First-principles data

orthorhombic Ti-Co-Pt-Cu compound TiCoPtCu [Pmmm, orthorhombic] was studied in r²SCAN, where its log moment slope with log volume equals 10.3 and its hydrostatic bulk modulus equals 171 GPa. monoclinic Ba-Ir-Zn compound Ba3Ir4Zn2 [C2/m, monoclinic] was studied in r²SCAN, where its log moment slope with log volume equals 4.15 and its hydrostatic bulk modulus equals 76.6 GPa.